According to r²SCAN, CsCl-type LiTl (wavelength: 532, thickness: 10) has a yellowness b* of 1, a chroma C* of 1, a share of sunlight that a flat surface absorbs of 8 %, a transmittance of daylight through a film 10 nm thick of 37 %, a width of the hyperbolic range of photon energy of 0.00 eV and a contrast of the reflectance between polarisations at 532 nm of 0 points.